Calculated properties

HSE06 on r2SCAN+rVV10 geometries run on SnS-type PbGeS2 monolayer, GeS side up and PbS side down, uniform polarization reversal at fixed lattice (remark: not checked against measurements; not at this method's own saddle) finished: transition barrier between opposite polarization states = 207.79 meV per 4-atom cell
r2SCAN meta-GGA run on SnS-structured monolayer SiS, uniform polarization reversal at fixed lattice (remark: not checked against measurements; the gap closes away from the polar form, so it's sensitive to the k-mesh) finished: transition barrier between opposite polarization states = 991.65 meV per 4-atom cell